Computed values

compound & space group & case & theory & d_min(H-B) [angstrom] & distance from H to the nearest ideal B lattice site [angstrom] \\
\hline
ZrB2 & P6/mmm & interstitial H, most stable site, H next to 1 B & r2SCAN meta-GGA & 1.36 & 1.32 \\